First-principles data

r²SCAN predicts that Mg2AgInSe4 (magnesium silver indium selenide) (I-42m, no. 121) has a cell volume per atom of 27 Å³ per atom.
MACE-MPA-0 (machine-learned potential) predicts that PtNi3Ge2 (P4mm) has a cell volume per atom of 13 Å³ per atom.
PBEsol gives LaYPd2O5 (lanthanum yttrium palladium oxide) (Pm, no. 6) a cell volume per atom of 13 Å³ per atom.
PBEsol gives La4Pt2Zn3Ag3 intermetallic (Fmm2, no. 42) a cell volume per atom of 22 Å³ per atom.
PBEsol gives Mn4C5 (manganese carbide) (I4/m, no. 87) a cell volume per atom of 8 Å³ per atom.
PBEsol0 predicts that In2Ga2AsSb3 (Pmm2, no. 25) has a cell volume per atom of 29 Å³ per atom.
r2SCAN+rVV10 gives V2AlC (R-3m) a cell volume per atom of 12 Å³ per atom.
PBEsol gives OsAgO4 (I-4) (remark: doubtful) a cell volume per atom of 20 Å³ per atom.